r²SCAN+D4 gives GeSe (Pnma) an electron density-of-states effective mass of 0.57 m₀, a minimum interband spacing to the next-higher band over near-edge electron states of 1.04 eV, an electron effective mass in the lightest direction of 0.11 m₀, a largest principal value of the conduction-band effective mass tensor of 1.57 m₀, a CB to CB+1 separation ΔE at the CBM k-point of 1.35 eV and a m*_DOS,h of 1.00 m₀.
r²SCAN+rVV10 gives B1 BaTe an electron density-of-states effective mass of 0.96 m₀, an electron effective mass in the lightest direction of 0.38 m₀, a largest principal value of the conduction-band effective mass tensor of 0.38 m₀, a CB to CB+1 separation ΔE at the CBM k-point of 3.10 eV, a m*_DOS,h of 1.60 m₀ and a hole effective mass in the lightest direction of 0.64 m₀.
r²SCAN+rVV10 predicts that In₂ZrCl₆ (P3̄1m) has an electron density-of-states effective mass of 12.25 m₀, an electron effective mass in the lightest direction of 4.57 m₀, a largest principal value of the conduction-band effective mass tensor of 10.1 m₀, a CB to CB+1 separation ΔE at the CBM k-point of 0.00 eV, a m*_DOS,h of 0.97 m₀ and a hole effective mass in the lightest direction of 0.48 m₀.
r2SCAN gives β-SbO2 (C2/c) an electron density-of-states effective mass of 1.62 m₀, an electron effective mass in the lightest direction of 0.49 m₀, a largest principal value of the conduction-band effective mass tensor of 4.10 m₀, a CB to CB+1 separation ΔE at the CBM k-point of 1.33 eV, a m*_DOS,h of 3.72 m₀ and a hole effective mass in the lightest direction of 0.82 m₀.
r2SCAN predicts that NaCa3Ag2P3 (Amm2) has an electron density-of-states effective mass of 0.17 m₀, an electron effective mass in the lightest direction of 0.15 m₀, a largest principal value of the conduction-band effective mass tensor of 0.25 m₀, a CB to CB+1 separation ΔE at the CBM k-point of 0.66 eV, a m*_DOS,h of 0.39 m₀ and a hole effective mass in the lightest direction of 0.12 m₀.
r²SCAN+rVV10 gives KCrSnS₄ (Pm) an electron density-of-states effective mass of 0.88 m₀, an electron effective mass in the lightest direction of 0.40 m₀, a largest principal value of the conduction-band effective mass tensor of 3.39 m₀, a CB to CB+1 separation ΔE at the CBM k-point of 1.15 eV, a m*_DOS,h of 3.55 m₀ and a hole effective mass in the lightest direction of 0.44 m₀.
r2SCAN predicts that Zn₂P₂Se₆ (P3̄1m) has an electron density-of-states effective mass of 0.21 m₀, an electron effective mass in the lightest direction of 0.15 m₀, a largest principal value of the conduction-band effective mass tensor of 0.45 m₀, a CB to CB+1 separation ΔE at the CBM k-point of 1.06 eV, a m*_DOS,h of 0.98 m₀ and a hole effective mass in the lightest direction of 0.42 m₀.
r2SCAN gives MgZnSi2O6 (Pbca) an electron density-of-states effective mass of 0.47 m₀, an electron effective mass in the lightest direction of 0.44 m₀, a largest principal value of the conduction-band effective mass tensor of 0.50 m₀, a CB to CB+1 separation ΔE at the CBM k-point of 0.77 eV, a m*_DOS,h of 6.92 m₀ and a hole effective mass in the lightest direction of 5.93 m₀.
r2SCAN predicts that K3TlF4 (I4/mmm) has an electron density-of-states effective mass of 3.01 m₀, an electron effective mass in the lightest direction of 0.70 m₀, a largest principal value of the conduction-band effective mass tensor of 2.72 m₀, a CB to CB+1 separation ΔE at the CBM k-point of 0.72 eV, a m*_DOS,h of 1.94 m₀ and a hole effective mass in the lightest direction of 0.54 m₀.
r2SCAN predicts that LuInGa2O6 (Ibca) has an electron density-of-states effective mass of 0.30 m₀, an electron effective mass in the lightest direction of 0.29 m₀, a largest principal value of the conduction-band effective mass tensor of 0.31 m₀, a CB to CB+1 separation ΔE at the CBM k-point of 2.02 eV, a m*_DOS,h of 3.72 m₀ and a hole effective mass in the lightest direction of 3.51 m₀.
r2SCAN gives CrSI (P4₂/mmc) an electron density-of-states effective mass of 0.59 m₀, an electron effective mass in the lightest direction of 0.11 m₀, a largest principal value of the conduction-band effective mass tensor of 2.42 m₀, a CB to CB+1 separation ΔE at the CBM k-point of 0.25 eV, a m*_DOS,h of 1.52 m₀ and a hole effective mass in the lightest direction of 0.53 m₀.
r²SCAN+rVV10 gives K₂AgPBr₆ (Fm3̄m) an electron density-of-states effective mass of 0.64 m₀, an electron effective mass in the lightest direction of 0.26 m₀, a largest principal value of the conduction-band effective mass tensor of 0.26 m₀, a CB to CB+1 separation ΔE at the CBM k-point of 2.72 eV, a m*_DOS,h of 0.89 m₀ and a hole effective mass in the lightest direction of 0.32 m₀.
r²SCAN+rVV10 gives defect chalcopyrite CdIn₂Te₄ an electron density-of-states effective mass of 0.14 m₀, an electron effective mass in the lightest direction of 0.13 m₀, a largest principal value of the conduction-band effective mass tensor of 0.19 m₀, a CB to CB+1 separation ΔE at the CBM k-point of 0.65 eV, a m*_DOS,h of 1.21 m₀ and a hole effective mass in the lightest direction of 0.50 m₀. Experiment gives CdIn2Te4 (I-4) an electron mass of 0.15 m_e (approximate, nearly independent of composition across the CdIn2Se4-CdIn2Te4 alloys, thermoelectric power).
r2SCAN gives LiMgN (Pnma) an electron density-of-states effective mass of 0.57 m₀, an electron effective mass in the lightest direction of 0.35 m₀, a largest principal value of the conduction-band effective mass tensor of 0.45 m₀, a CB to CB+1 separation ΔE at the CBM k-point of 0.04 eV, a m*_DOS,h of 3.04 m₀ and a hole effective mass in the lightest direction of 0.84 m₀.
r2SCAN predicts that Li₃MnCuAs₂ (Pmm2) has an electron density-of-states effective mass of 2.59 m₀, an electron effective mass in the lightest direction of 1.18 m₀, a largest principal value of the conduction-band effective mass tensor of 3.27 m₀, a CB to CB+1 separation ΔE at the CBM k-point of 0.23 eV, a m*_DOS,h of 1.00 m₀ and a hole effective mass in the lightest direction of 0.33 m₀.
r2SCAN gives ordered MnSe₀.₅S₀.₅ (P6̄m2) an electron density-of-states effective mass of 2.24 m₀, an electron effective mass in the lightest direction of 0.62 m₀, a largest principal value of the conduction-band effective mass tensor of 2.54 m₀, a CB to CB+1 separation ΔE at the CBM k-point of 1.53 eV, a m*_DOS,h of 0.81 m₀ and a hole effective mass in the lightest direction of 0.35 m₀.
r2SCAN gives Pb₂GaNbO₆ (Cm) an electron density-of-states effective mass of 4.53 m₀, an electron effective mass in the lightest direction of 0.86 m₀, a largest principal value of the conduction-band effective mass tensor of 21.19 m₀, a CB to CB+1 separation ΔE at the CBM k-point of 0.41 eV, a m*_DOS,h of 1.16 m₀ and a hole effective mass in the lightest direction of 0.49 m₀.
r2SCAN predicts that CaSnSiO₅ (C2/c) has an electron density-of-states effective mass of 0.44 m₀, an electron effective mass in the lightest direction of 0.41 m₀, a largest principal value of the conduction-band effective mass tensor of 0.47 m₀, a CB to CB+1 separation ΔE at the CBM k-point of 2.72 eV, a m*_DOS,h of 6.78 m₀ and a hole effective mass in the lightest direction of 1.34 m₀.
r²SCAN+rVV10 predicts that TlYS₂ (R3̄m) has an electron density-of-states effective mass of 2.20 m₀, an electron effective mass in the lightest direction of 0.68 m₀, a largest principal value of the conduction-band effective mass tensor of 1.17 m₀, a CB to CB+1 separation ΔE at the CBM k-point of 0.19 eV, a m*_DOS,h of 0.41 m₀ and a hole effective mass in the lightest direction of 0.20 m₀.
r2SCAN gives K2ZnGeO4 (I-4) an electron density-of-states effective mass of 0.41 m₀, an electron effective mass in the lightest direction of 0.40 m₀, a largest principal value of the conduction-band effective mass tensor of 0.42 m₀, a CB to CB+1 separation ΔE at the CBM k-point of 3.72 eV, a m*_DOS,h of 6.23 m₀ and a hole effective mass in the lightest direction of 4.58 m₀.
r²SCAN+D4 predicts that LuHgSI (Pmmn) has an electron density-of-states effective mass of 1.21 m₀, a minimum interband spacing to the next-higher band over near-edge electron states of 0.31 eV, an electron effective mass in the lightest direction of 0.33 m₀, a largest principal value of the conduction-band effective mass tensor of 12.16 m₀, a CB to CB+1 separation ΔE at the CBM k-point of 0.44 eV and a m*_DOS,h of 3.57 m₀.
r2SCAN gives alpha-HfNI an electron density-of-states effective mass of 1.23 m₀, a r2SCAN electron effective mass m_n* (minimum over directions) of 0.29 m₀, a CB to CB+1 separation ΔE at the CBM k-point of 1.68 eV, a m*_DOS,h of 0.67 m₀, a hole effective mass in the lightest direction of 0.18 m₀ and a hole effective mass in the heaviest direction of 1.72 m₀.
r²SCAN+D4 gives tetragonal BiOI an electron density-of-states effective mass of 0.82 m₀, a minimum interband spacing to the next-higher band over near-edge electron states of 0.62 eV, an electron effective mass in the lightest direction of 0.21 m₀, a largest principal value of the conduction-band effective mass tensor of 31.12 m₀, a CB to CB+1 separation ΔE at the CBM k-point of 0.73 eV and a m*_DOS,h of 3.90 m₀.
r2SCAN predicts that AgHg₂AsBr₂ (P2₁) has an electron density-of-states effective mass of 0.16 m₀, an electron effective mass in the lightest direction of 0.13 m₀, a largest principal value of the conduction-band effective mass tensor of 0.19 m₀, a CB to CB+1 separation ΔE at the CBM k-point of 1.54 eV, a m*_DOS,h of 3.81 m₀ and a hole effective mass in the lightest direction of 1.30 m₀.